Calculated properties

formula	symmetry	system	theory	remark	result
VN	P-6m2	dissolved Mo, rich limits set by the pure elements or spontaneous vacancies, ignoring other compounds	PBEsol on r2SCAN geometries	not checked against measurements; this route is in doubt	equilibrium Ea for interstitial diffusion from the ground-state site, V-rich 12.04 eV; equilibrium Ea for interstitial diffusion from the ground-state site, N-rich 14.80 eV
W2C (tungsten hemicarbide)	P-31m, no. 162	Sb in solid solution, rich limits set by the pure elements or spontaneous vacancies, ignoring other compounds	optB86b-vdW on r2SCAN geometries	not checked against measurements; a lower, disordered structure isn't counted; this route is in doubt	equilibrium Ea for interstitial diffusion from the ground-state site, W-rich 4.65 eV; equilibrium Ea for interstitial diffusion from the ground-state site, C-rich 4.73 eV
WN (tungsten mononitride)	Pm-3m, no. 221	Be in solid solution, rich limits set by the pure elements or spontaneous vacancies, ignoring other compounds	r2SCAN	not checked against measurements	equilibrium Ea for interstitial diffusion from the ground-state site, W-rich 6.11 eV; equilibrium Ea for interstitial diffusion from the ground-state site, N-rich 6.11 eV
Ti2N	P42/mnm	dissolved In, rich limits set by the pure elements or spontaneous vacancies, ignoring other compounds	optB86b-vdW on r2SCAN geometries	not checked against measurements; a lower, disordered structure isn't counted; this route is in doubt	equilibrium Ea for interstitial diffusion from the ground-state site, Ti-rich 2.72 eV; equilibrium Ea for interstitial diffusion from the ground-state site, N-rich 4.89 eV
NbC (columbium carbide)	Fm-3m, no. 225	Ta in solid solution, rich limits set by the pure elements or spontaneous vacancies, ignoring other compounds	optB86b-vdW on r2SCAN geometries	not checked against measurements; this route is in doubt	equilibrium Ea for interstitial diffusion from the ground-state site, Nb-rich 12.00 eV; equilibrium Ea for interstitial diffusion from the ground-state site, C-rich 12.12 eV